Crystal, Symmetry, System, Method, Remark, Surface energy per unit area [J/m2]
Cs₃HTe₂, P2₁/c, (021) slab, r2SCAN+rVV10, -, 0.23
Li2C2O4, P21/c, (100) surface, DFT (r2SCAN), -, 0.41
Nd₂Nb₃Si₄, P2₁/c, (302̄) slab, DFT (r2SCAN), -, 1.84
CsCl-type OsAl, -, (211) slab, DFT (r2SCAN), -, 2.71
HoNi2Al5, Immm, "(100) surface, no spin", DFT (r2SCAN), -, 1.69
NbW₇, Im3̄m, (321) slab, DFT (r2SCAN), -, 3.71
Tm₃Mg₂Al, P3̄m1, (112̄1) slab, DFT (r2SCAN), -, 1.25
Mg₈Hg₃PdS₁₂, P1, (111̄) slab, DFT (r2SCAN), -, 0.52
HfPd₅, Cmmm, (111) slab, r2SCAN+rVV10, -, 2.24
ScOsB₂, Pnma, (201) slab, DFT (r2SCAN), -, 2.60
hexavanadium tridecaoxide (V₆O₁₃), C2, (001) slab, DFT (r2SCAN), -, 0.35
Ta3B2, P4/mbm, (110) surface, DFT (r2SCAN), -, 3.57
WBe₈Ge₇As₁₆, I4̄, (101) slab, DFT (r2SCAN), -, 0.85
ScTi₂N₂, Immm, (011) slab, r2SCAN+rVV10, -, 2.55
CsCl-type SrTe, Pm-3m, (100) surface, r2SCAN+rVV10, perhaps lowered by a distortion, 0.56
YAg₁₆Ga₇B₈S₃₂, I4̄, (100) slab, DFT (r2SCAN), perhaps lowered by a distortion, 0.72
Ta4Fe4Si7, I4/mmm, (110) surface, DFT (r2SCAN), -, 2.22
RhHf7O16, P1, (10-1) surface, DFT (r2SCAN), may be polar, 1.46
BeGeN2, C222, (310) surface, DFT (r2SCAN), may be polar, 2.49
ordered Hg₀.₂₅Zn₀.₇₅S, Pmn2₁, (100) slab, r2SCAN+rVV10, -, 0.55
YMg₂Pt, Cmcm, (130) slab, DFT (r2SCAN), -, 1.06
BiSc₆Se₃, P2₁/m, (100) slab, DFT (r2SCAN), -, 0.91
As₄Te₄, P2₁/c, (100) slab, r2SCAN+rVV10, -, 0.22
Ag8Hg4NiGe3O16, P1, (011) surface, DFT (r2SCAN), -, 0.36
Ti₂AuBe₂, P4/mbm, (101) slab, DFT (r2SCAN), -, 2.60
antiperovskite Eu₃PbO, -, (110) slab, DFT (r2SCAN), -, 0.81
chalcopyrite magnesium silicon arsenide, -, (102) slab, r2SCAN+rVV10, -, 0.87
PdPtBi₂, P3̄m1, (202̄1) slab, DFT (r2SCAN), -, 0.68
Sc3CuAl3Si2, P-62m, (21-31) surface, DFT (r2SCAN), -, 1.48
CdBr2, P63mc, (0001) surface, r2SCAN+rVV10, -, 0.11
MgCdGe₂P₄, I4̄, (001) slab, r2SCAN+rVV10, -, 1.03
Nb₅Ru, Cmmm, (101) slab, DFT (r2SCAN), -, 2.67